Calculated properties

## gaseous Al2(dmae)2(Me)4, from the crystal with space group Pccn, 4 formula units per primitive cell, hypothetical packing copied from the In analogue
rev-vdW-DF2 results
dipole moment magnitude: 0.00 D
harmonic wavenumber of the lowest-frequency vibrational mode: 18 cm^-1
mean distance between bonded aluminum and oxygen atoms: 1.908 Å
mean distance between bonded aluminum and carbon atoms: 1.992 Å
mean distance between bonded aluminum and nitrogen atoms: 2.310 Å

## gaseous PMe2
PBE0-D3(BJ) results
total dipole moment: 1.52 D
energy of the highest-lying occupied molecular orbital: -5.94 eV
calculated HOMO-LUMO separation: 3.81 eV
vibrational zero-point energy: 193.1 kJ/mol
standard molar entropy S°_m(298 K): 293 J/(mol K)
harmonic wavenumber of the strongest infrared band: 967 cm^-1

## gaseous MgH2, name: magnesium dihydride
ωB97M-V without VV10//ωB97X-D3(BJ) results
permanent electric dipole moment: 0.00 D

## gaseous AlH(NH2NH)(CH3)
ωB97X-D3(BJ) results
magnitude of the dipole moment: 2.83 D

## gaseous TeMe(hmds), hmds: bis(trimethylsilyl)amido
PBE0-D3(BJ) results
total dipole moment: 0.79 D
energy of the highest-lying occupied molecular orbital: -5.85 eV
calculated HOMO-LUMO separation: 4.99 eV
vibrational zero-point energy: 697.0 kJ/mol
standard molar entropy S°_m(298 K): 595 J/(mol K)
harmonic wavenumber of the strongest infrared band: 983 cm^-1

## gaseous Ir(acac)(cod), acac: acetylacetonate, cod: 1,5-cyclooctadiene
PBE0-D3(BJ) results
dipole moment (magnitude): 1.96 D
highest occupied molecular orbital (HOMO) level: -5.60 eV
calculated HOMO/LUMO gap, ΔE(H-L): 4.29 eV
E_ZPE: 780.5 kJ/mol
S° at 298 K: 527 J/(mol K)

## an isolated pair of neutral Ag and Sb atoms, lowest electronic state found, positive if the Sb end is positive
scalar-relativistic r2SCAN results
dipole moment at a separation of 0.8 Å: 1.69 D
dipole moment at a separation of 0.9 Å: 1.75 D
dipole moment at a separation of 1 Å: 0.90 D
dipole moment at a separation of 1.1 Å: -0.88 D
dipole moment at a separation of 1.2 Å: 0.43 D
dipole moment at a separation of 1.3 Å: -0.06 D

## gaseous Hf(OSi(NH2)3)Cl3
ωB97X-D3(BJ) results
magnitude of the dipole moment: 6.95 D

## gaseous Zr(OiPr)4, name: tetraisopropoxozirconium
ωB97M-V without VV10//ωB97X-D3(BJ) results
permanent electric dipole moment: 0.45 D

## gaseous SH2
PBE0-D3(BJ) results
total dipole moment: 1.01 D
energy of the highest-lying occupied molecular orbital: -7.55 eV
calculated HOMO-LUMO separation: 7.19 eV
vibrational zero-point energy: 39.9 kJ/mol
standard molar entropy S°_m(298 K): 206 J/(mol K)

## gaseous C22H49N3Si3 (SMILES C[Si](C)(C)N(C(=NC1CCCCC1)N([Si](C)(C)C)[Si](C)(C)C)C1CCCCC1), from the crystal with space group P-1, 2 formula units per primitive cell
rev-vdW-DF2 results
dipole moment magnitude: 2.01 D
harmonic wavenumber of the lowest-frequency vibrational mode: 25 cm^-1
mean distance between bonded silicon and nitrogen atoms: 1.783 Å
mean distance between bonded silicon and carbon atoms: 1.883 Å

## gaseous SiMeCl3, name: trichloro(methyl)silane
ωB97M-V without VV10//ωB97X-D3(BJ) results
permanent electric dipole moment: 1.90 D

## gaseous HfCl2I, name: dichloroiodohafnium
ωB97M-V without VV10//ωB97X-D3(BJ) results
permanent electric dipole moment: 0.31 D

## gaseous GaF(OH)2
PBE0-D3(BJ) results
total dipole moment: 0.62 D
energy of the highest-lying occupied molecular orbital: -9.44 eV
calculated HOMO-LUMO separation: 7.84 eV
vibrational zero-point energy: 77.5 kJ/mol
standard molar entropy S°_m(298 K): 313 J/(mol K)
harmonic wavenumber of the strongest infrared band: 360 cm^-1

## beryllium–rhenium neutral-atom pair in isolation, lowest-lying state found, taken as positive with the positive pole at Re
scalar-relativistic r2SCAN results
dipole moment at a separation of 1.6 Å: 0.40 D
dipole moment at a separation of 1.8 Å: 0.11 D
dipole moment at a separation of 2 Å: 1.62 D

## aluminum–tellurium neutral-atom pair in isolation, lowest-lying state found, taken as positive with the positive pole at Te
scalar-relativistic r2SCAN results
dipole moment at a separation of 0.2 Å: 3.01 D
dipole moment at a separation of 0.25 Å: 0.85 D
dipole moment at a separation of 0.3 Å: -0.25 D
dipole moment at a separation of 0.35 Å: -0.92 D
dipole moment at a separation of 0.4 Å: -2.29 D
dipole moment at a separation of 0.45 Å: -1.49 D

## gaseous GaCl2(iPr-amd), iPr-amd: N,N'-diisopropylacetamidinato
PBE0-D3(BJ) results
total dipole moment: 6.35 D
energy of the highest-lying occupied molecular orbital: -6.73 eV
calculated HOMO-LUMO separation: 6.20 eV
vibrational zero-point energy: 649.9 kJ/mol
standard molar entropy S°_m(298 K): 568 J/(mol K)
harmonic wavenumber of the strongest infrared band: 1575 cm^-1

## gaseous ZrCl3(OiPr)
PBE0-D3(BJ) results
total dipole moment: 3.90 D
energy of the highest-lying occupied molecular orbital: -8.98 eV
calculated HOMO-LUMO separation: 7.21 eV
vibrational zero-point energy: 267.3 kJ/mol
standard molar entropy S°_m(298 K): 479 J/(mol K)
harmonic wavenumber of the strongest infrared band: 1171 cm^-1

## an isolated pair of neutral Sc and Tl atoms, lowest electronic state found, positive if the Tl end is positive
scalar-relativistic r2SCAN results
dipole moment at a separation of 0.7 Å: -3.00 D
dipole moment at a separation of 0.8 Å: -2.39 D
dipole moment at a separation of 0.9 Å: -2.26 D
dipole moment at a separation of 1 Å: -4.09 D
dipole moment at a separation of 1.1 Å: -5.01 D
dipole moment at a separation of 1.2 Å: -1.79 D

## gaseous SiH3(NCO)
PBE0-D3(BJ) results
total dipole moment: 2.12 D
energy of the highest-lying occupied molecular orbital: -8.72 eV
calculated HOMO-LUMO separation: 8.35 eV
vibrational zero-point energy: 100.9 kJ/mol
standard molar entropy S°_m(298 K): 304 J/(mol K)
harmonic wavenumber of the strongest infrared band: 2431 cm^-1

## gaseous Si(CH3)(OSiH3)2(OSi(CH3)3)
ωB97X-D3(BJ) results
magnitude of the dipole moment: 1.05 D

## gaseous InCl2(PH3), name: dichloro(phosphine)indium
ωB97M-V without VV10//ωB97X-D3(BJ) results
permanent electric dipole moment: 5.11 D

## sodium–molybdenum neutral-atom pair in isolation, lowest-lying state found, taken as positive with the positive pole at Mo
scalar-relativistic r2SCAN results
dipole moment at a separation of 0.2 Å: 1.19 D
dipole moment at a separation of 0.25 Å: -1.70 D
dipole moment at a separation of 0.3 Å: 3.50 D
dipole moment at a separation of 0.35 Å: 4.48 D
dipole moment at a separation of 0.4 Å: -0.98 D
dipole moment at a separation of 0.45 Å: -1.03 D

## gaseous NbCl5, name: niobium pentachloride
ωB97M-V without VV10//ωB97X-D3(BJ) results
permanent electric dipole moment: 0.01 D